DFT results

r2SCAN+rVV10 gives an N atom (in C6H4N3; bonded to C and N, and to Hf of the surface) of reacted benzotriazole (split into C6H4N3 (on Hf) and H (on O)) on bare monoclinic HfO2(-111) (coverage 0.76 per nm²) (remark: other products may be lower) a length of the N–C bond of 1.36 Å, a r(N-N) of 1.37 Å, an adsorbate–surface N–Hf bond length of 2.27 Å and a vertical position with respect to the top non-H surface atom prior to adsorption of 0.8 Å. r2SCAN+rVV10 gives an N atom (in C4H13N2Si; bonded to 2 C and Si; one of 2 alike) of the adsorbed product of the step O-H* + SiH(NMe2)3 → O-SiH(NMe2)2* + HNMe2 on hydroxylated wurtzite ZnO(0001) (5.6 bridging OH/nm²) (adsorbate coverage of 0.92 per nm²) (remark: the slab has an unscreened polarization field; the product may have lower forms) a length of the N–C bond of 1.45 Å, a length of the N–Si bond of 1.73 Å and a vertical position with respect to the top non-H surface atom prior to adsorption of 2.1 Å. r2SCAN+rVV10 predicts that an N atom (bonded to 2 C and W, and to Cu of the surface; one of 2 alike) of intact adsorbed W(NtBu)2(NMe2)2 on bare Cu(111) (coverage 0.67 per nm²) has a length of the N–C bond of 1.47 Å, a length of the N–W bond of 2.06 Å, an adsorbate–surface N–Cu bond length of 2.10 Å and a vertical position with respect to the top non-H surface atom prior to adsorption of 2.3 Å. r2SCAN+rVV10 gives an N atom (in C6H18HfN3; bonded to 2 C and Hf; one of 2 alike) of the adsorbed product of the step Hf(NMe2)4 → Hf(NMe2)3* + NMe2* on half-monolayer (2×1) phase of O in triply coordinated sites on W(110) (adsorbate coverage of 0.88 per nm²) (remark: the product may have lower forms) a length of the N–C bond of 1.45 Å, a length of the N–Hf bond of 2.04 Å and a vertical position with respect to the top non-H surface atom prior to adsorption of 3.0 Å. r2SCAN+rVV10 predicts that an N atom (bonded to 2 C and Hf) of intact adsorbed HfCp(NMe2)3 on Cu$_2$O(111) (clean surface) (adsorbate coverage of 0.81 per nm²) (remark: another termination may be more stable; the surface is metastable, as it has a lower form; partly dissociated, with a bond stretched by over 18%) has a length of the N–C bond of 1.45 Å, a length of the N–Hf bond of 2.05 Å and a vertical position with respect to the top non-H surface atom prior to adsorption of 2.9 Å. r2SCAN+rVV10 predicts that an N atom (bonded to 2 C and Zr, and to Ti of the surface; one of 3 alike) of intact adsorbed ZrCp(NMe2)3 on bare C54-TiSi2(001) (coverage 0.64 per nm²) (remark: the thin slab distorts; the surface is metastable, as it has a lower form; at best metastable, as a reacted form is lower) has a length of the N–C bond of 1.48 Å, a length of the N–Zr bond of 2.33 Å, an adsorbate–surface N–Ti bond length of 2.22 Å and a vertical position with respect to the top non-H surface atom prior to adsorption of 2.3 Å. r2SCAN+rVV10 predicts that an N atom (in C3H8N; bonded to 2 C, and to Ti of the surface) of the adsorbed product of the step Zr(NEtMe)4 → Zr(NEtMe)3* + NEtMe* on bare TiN(100) (coverage 0.86 per nm²) (remark: the product may have lower forms) has a length of the N–C bond of 1.44 Å, an adsorbate–surface N–Ti bond length of 1.98 Å and a vertical position with respect to the top non-H surface atom prior to adsorption of 2.1 Å. r2SCAN+rVV10 predicts that an N atom (bonded to 2 C and Ti, and to Si of the surface; one of 3 alike) of intact adsorbed Ti(NMe2)4 on β-Si$_3$N$_4$ (0001) surface without adsorbates (adsorbate coverage of 0.67 per nm²) (remark: the surface is metastable, as it has a lower form; at best metastable, as a reacted form is lower) has a length of the N–C bond of 1.48 Å, a length of the N–Ti bond of 2.15 Å, an adsorbate–surface N–Si bond length of 1.86 Å and a vertical position with respect to the top non-H surface atom prior to adsorption of 1.5 Å. PBEsol at r2SCAN's lattice gives a N$_{i}$ center in diamond (C) (q = -1, C2v) a d$_{min}$(N–C) at the defect of 1.280 Å. PBEsol at r2SCAN's lattice gives N$_{C}$-N$_{i}$ in 4H-SiC (4H polytype, charge state +1, point group Cs) a length of the defect's N-C bond of 1.380 Å and an average interatomic distance between the defect's N nearest to Si and its 2 neighbouring Si atoms of 1.851 Å. r2SCAN+rVV10 gives an N atom (in C2H6N; bonded to 2 C, and to Si of the surface) of the adsorbed product of the step SiMe3(NMe2) → SiMe3* + NMe2* on α-quartz SiO$_2$(0001) with Si–O–Si bridges closing the surface and no hydroxyls (adsorbate coverage of 0.70 per nm²) (remark: the product may have lower forms) a length of the N–C bond of 1.46 Å, an adsorbate–surface N–Si bond length of 1.72 Å and a vertical position with respect to the top non-H surface atom prior to adsorption of 1.4 Å.